Computed values

formula  symmetry  case  theory  density of states within about 0.2 eV of the Fermi level [states/eV per atom]
PtAg5  P-62m  (10-10) surface, 12.8 Å film  BEEF-vdW  0.290
tetragonal CuTiGe  I4/mmm, No. 139  -  r²SCAN+SOC  0.335